Computed values

We ran SevenNet-0 (machine-learned potential) on trigonal Ti$_{3}$CrAl$_{2}$C$_{2}$ (P3m1, trigonal) (remark: without LO-TO splitting) and found that its highest-frequency Γ mode without LO–TO splitting is 559 cm^-1. Experimentally, MnAl (τ, P4/mmm) has an ordered moment of 1.94 μB (for Mn). When tau-manganese aluminum is calculated with TPSS, the density of electronic states g(E) within roughly 0.2 eV on either side of the Fermi level is 0.513 states/eV per atom, the average band velocity magnitude at E$_{F}$ is 4.787 10⁵ m/s, the DOS spin polarization near E$_{F}$ is -37.74 % and the largest local magnetic moment (spin contribution) is 2.348 μ_B.